DFT results

Compound & Space group & Method & Result \\
\hline
La$_4$Ni$_3$Zn & #25 & r2SCAN meta-GGA & resistivity–mean free path product along the worst axis 26.3 ×10⁻¹⁶ Ω m² \\
BaLaNi2Ge4 & Amm2 & r2SCAN meta-GGA & resistivity–mean free path product along the worst axis 34.1 ×10⁻¹⁶ Ω m² \\
CuLa$_2$Rh & #11 & r2SCAN meta-GGA & resistivity–mean free path product along the worst axis 20.3 ×10⁻¹⁶ Ω m² \\
Ag$_2$In$_3$La & #12 & r2SCAN meta-GGA & resistivity–mean free path product along the worst axis 38.7 ×10⁻¹⁶ Ω m² \\
Ir$_2$Ni$_{15}$Sc$_2$ & #166 & r2SCAN meta-GGA & resistivity–mean free path product along the worst axis 15.7 ×10⁻¹⁶ Ω m²; spin polarization P of the electric current 48 % \\
Ca6ZnIn & I4/mmm & r2SCAN meta-GGA & resistivity–mean free path product along the worst axis 29.4 ×10⁻¹⁶ Ω m² \\
LaPd$_2$Zn & #166 & r2SCAN meta-GGA & resistivity–mean free path product along the worst axis 22.8 ×10⁻¹⁶ Ω m² \\
Au$_2$Ca$_4$N & #139 & r2SCAN meta-GGA & resistivity–mean free path product along the worst axis 44.1 ×10⁻¹⁶ Ω m² \\
CaMgPb & #62 & r2SCAN meta-GGA & resistivity–mean free path product along the worst axis 903 ×10⁻¹⁶ Ω m² \\
Rh$_5$Si$_2$Zr$_3$ & #127 & r2SCAN meta-GGA & resistivity–mean free path product along the worst axis 38.8 ×10⁻¹⁶ Ω m² \\
Co$_4$Fe$_3$V$_2$ & #12 & r2SCAN meta-GGA & resistivity–mean free path product along the worst axis 14.3 ×10⁻¹⁶ Ω m²; spin polarization P of the electric current -2 % \\
Cu$_2$Ga$_2$MgY & #164 & r2SCAN meta-GGA & resistivity–mean free path product along the worst axis 14.4 ×10⁻¹⁶ Ω m² \\